Computed values

gaseous Et2S, name: diethyl sulfide by binary-encounter-Bethe (BEB) theory on Hartree-Fock orbitals with an ωB97M-V threshold => maximum total electron-impact ionization cross section 14.8 Å²
gaseous GeCl2(thf), name: dichloro(tetrahydrofuran)germanium by binary-encounter-Bethe (BEB) theory on Hartree-Fock orbitals with an ωB97M-V threshold (remark: not checked against measurements) => maximum total electron-impact ionization cross section 20.4 Å², incident electron energy at maximum ionization cross section 73 eV
gaseous GaMe(NHtBu), name: (tert-butylamido)(methyl)gallium by binary-encounter-Bethe (BEB) theory on Hartree-Fock orbitals with an ωB97M-V threshold (remark: not checked against measurements) => maximum total electron-impact ionization cross section 18.9 Å², incident electron energy at maximum ionization cross section 74 eV
gaseous HfCl2(NH2), name: amidodichlorohafnium by binary-encounter-Bethe (BEB) theory on Hartree-Fock orbitals with an ωB97M-V threshold (remark: not checked against measurements; Hartree-Fock's electronic state may differ from DFT's) => maximum total electron-impact ionization cross section 12.9 Å², incident electron energy at maximum ionization cross section 70 eV
gaseous CH2FCl, name: chlorofluoromethane by binary-encounter-Bethe (BEB) theory on Hartree-Fock orbitals with an ωB97M-V threshold => maximum total electron-impact ionization cross section 6.29 Å²
gaseous CFCl2Br, name: bromodichlorofluoromethane by binary-encounter-Bethe (BEB) theory on Hartree-Fock orbitals with an ωB97M-V threshold (remark: not checked against measurements) => maximum total electron-impact ionization cross section 11.7 Å², incident electron energy at maximum ionization cross section 77 eV
gaseous BHI2, name: diiodoborane by binary-encounter-Bethe (BEB) theory on Hartree-Fock orbitals with an ωB97M-V threshold (remark: not checked against measurements) => maximum total electron-impact ionization cross section 12.5 Å², incident electron energy at maximum ionization cross section 56 eV
gaseous TiCp(NH2)2, name: diamido(cyclopentadienyl)titanium by binary-encounter-Bethe (BEB) theory on Hartree-Fock orbitals with an ωB97M-V threshold (remark: not checked against measurements; Hartree-Fock's electronic state may differ from DFT's) => maximum total electron-impact ionization cross section 21.2 Å², incident electron energy at maximum ionization cross section 71 eV